DFT results

KLi4BiI2 [R3m] by r2SCAN+rVV10 → mean atomic volume 30.5 Å^3/atom